Computed values

- OH-terminated α-cristobalite SiO$_{2}$(101) with 4.9 single Si-OH groups per nm², band of the Si-O stretch of OH bonded to Ir and Si (one mode per cell) at the reacting site after the step O-H* + Ir(EtCp)(cod) → O-Ir(cod)* + EtCpH (cod = 1,5-cyclooctadiene), cell covering 1.6 square nanometres: rev-vdW-DF2 (remark: such values missed their lab check in r2SCAN+rVV10; the product may have lower forms) harmonic frequency 818 cm⁻¹